Simulation summary

r²SCAN gives In6Ga2NAs7 [P1] an enthalpy of formation of -0.16 eV atom⁻¹.

r²SCAN+D3(BJ)-ATM gives the (11-20) surface plane of HgAlSCl [P3m1] (3.6 Å thin film) an electron affinity (EA) of 2.65 eV.

PBEsol gives the point defect As_S in MgAg2TiS4 [I-4] (substitution level 1/16) an energy of substitution of 2.46 eV.

HSE12s gives a film with its surfaces parallel to the (001) planes of Y3AlSe2 (approximately 13 Å thick, indexed in the unit cell of the ordered structure) (remark: doubtful) an E_vac − EF of 2.64 eV.

MACE-MPA-0 (machine-learned potential) gives Ba2AgO4 [I4/mmm] an enthalpy of formation of -1.68 eV atom⁻¹.

PBEsol+DMFT gives the (100) surface plane of WCo2Pt [I-4m2] (7.3 Å thin film) a maximum PM-phase persistent d-shell moment of 1.436 Bohr magnetons, a largest instantaneous d-shell moment m_inst of 1.824 Bohr magnetons and a quasiparticle mass enhancement factor m*/mb of 2.458.

SCAN+rVV10 gives Zr6Al2InN3 [Cmcm] (remark: doubtful: it includes the strain energy of another functional's geometry) an enthalpy of formation of -1.28 eV atom⁻¹.

MS-B86bl gives Hf3ZrCo4Ni4Zn4 [P-43m] a theoretical band gap of 0.00 eV.

PBEsol gives MgLa2Rh3Ga4 [P-4m2] a density of states N(E) averaged over approximately EF ± 0.4 eV of 0.694 states/eV per atom.

HSE06 gives the (11-20) surface of Y3AsS2 [P-3m1] (3.9 Å film) a theoretical band gap of 0.00 eV.

MACE-MPA-0 (machine-learned potential) predicts that the (010) surface plane of Ga4AlAs5 [Cm] (6.0 Å thin film) has an E_surf of 0.60 J/m².

PBEsol predicts that In2AlAs3 [P-3m1] has a density of states N(E) averaged over approximately EF ± 0.2 eV of 0.496 states/eV per atom, a G_VRH of 24.50 GPa, an E_Hill of 66.35 GPa, a c11 of 109.1 GPa, a c12 of 54.91 GPa and a c13 of 64.58 GPa.

r²SCAN predicts that BaAcO2I [I4mm] has an atomic volume of 27.4 A^3/atom.

PET-MAD-S 1.6+D3(BJ) (machine-learned potential) gives CsLi5Bi2 [P3m1] a bulk elastic modulus of 17 GPa.

rev-vdW-DF2 gives a nanosheet of TlCuSe [P4/nmm] (thickness of 2 layers) an E_vac − E_VBM of 3.29 eV.

r²SCAN gives the (100) surface plane of FeCo2Pt [I-4m2] (3.6 Å thin film) a net magnetic moment μ of 1.95 μB per atom.

PBEsol gives Pb5S3Te2 [R-3m] a bulk elastic modulus of 53 GPa.

optB88-vdW predicts that the point defect Te_Se in TaMoS3Se [R3m] (substitution level 1/4) has an energy of substitution of 0.82 eV.

TASK gives the (101) surface plane of WGe2 [I4/mmm] (15.3 Å thin film) an E_vac − EF of 4.81 eV.

CHGNet 0.3.0 (machine-learned potential) gives VTlF2 [R-3m] an atomic volume of 21.3 A^3/atom.

rev-vdW-DF2 gives InCu3Au4Sn4 [C2/m] (remark: doubtful: it includes the strain energy of another functional's geometry) an enthalpy of formation of 0.01 eV atom⁻¹.

HSE06 predicts that the (110) surface plane of BaSn2Te3 [Pmc2_1] (12.3 Å thin film) has a theoretical band gap of 1.04 eV.

PET-MAD-S 1.6+D3(BJ) (machine-learned potential) predicts that a nanosheet of As5P [Aem2] (1-layer slab) has an enthalpy of formation of 0.14 eV atom⁻¹.

HISS predicts that the (010) surface plane of Cs2Se [Fdd2] (4.8 Å thin film) has a theoretical Eg^dir of 2.781 eV.